GaAs, pair made of a Ga monovacancy and interstitial H, charge -2, atom: Ga with 4 As at 2.41 to 2.49 Å, 3.9 Å from the defect / DFT (r2SCAN) / ground-state Bader charge of Ga 0.63 e / shift in the QTAIM atomic charge of Ga from its value in the defect-free crystal -0.04 e